| crystal | symmetry | theory | remark | mixing energy relative to GeSi3 and CSi3 in the R3m structure [meV atom⁻¹] |
|---|---|---|---|---|
| Ge3CSi12 | Pm | GGA-PBE | doubtful: it includes the strain energy of another functional's geometry | 46.39 |